formula & system & theory & remark & outward translational energy of desorbed SiHO (estimated, 10.34 eV recoil) [eV] & outward translational energy of desorbed SiHO (estimated, 10.73 eV recoil) [eV] \\
\hline
Si0.5Ge0.5(100)-(2×1) with one H per dimer atom plus 1.6 additional O per nm² & recoil ejection of SiHO from the surface, kick along the outward normal to the group SiHO as a whole with ligands that it shared with its neighbours, which has 2 Si-Ge and 1 O-Si bonds to the surface and whose Si lies 1.36 Å below the highest atom, 1.22 nm² cell at 0 K & r2SCAN molecular dynamics & not checked against measurements & 0.80 & 1.43 \\